First-principles data

With rev-vdW-DF2, we obtain for Al<sub>3</sub>Ir<sub>2</sub>Ca (space group No. 123) a near-Fermi-level density of states (DOS, window half-width ≈ 0.2 eV) of 0.259 states/eV per atom, a Voigt–Reuss–Hill shear modulus of 79.16 GPa, an E<sub>VRH</sub> of 193.9 GPa, a C11 of 251.7 GPa, a C12 of 56.37 GPa and a C13 of 72.63 GPa.